First-principles data

DFT-HSE06 predicts that Y2Pt2In3 in C2/m (remark: doubtful: it includes the strain energy of another functional's geometry) has a ΔH_f of -0.95 eV atom⁻¹. DFT-PBEsol predicts that a chromium dopant on an iron site in Fe3Mn in P63/mmc (substitution level 1/18) has a substitution energy E_sub of 0.38 eV.